compound & system & method & remark & result \\
\hline
the reaction HF* + O* → OH* + F* on Cu(111) & - & harmonic transition-state theory on optB88-vdW//rev-vdW-DF2 & the same calculation in rev-vdW-DF2 missed its lab check on barriers & log10 of the reverse reaction rate per site in s⁻¹ at unit coverages and 300 °C 7.9 \\
amorphous oxide with a metal composition of In:Ga:Zn = 2:3:1 & Ga atom (bonded to 4 O; 3.59 Å from the defect) at interstitial H (charge -1; as H on metal; nearest metals Zn at 1.6 Å, Ga at 1.9 Å, Zn at 2.3 Å, Ga at 2.8 Å and Ga at 3.0 Å) & LAK on r²SCAN geometries & such values missed their lab check; a learned potential made the glass; usually not the lowest form at this charge & NQCC C_Q for Ga-71 19.5 MHz \\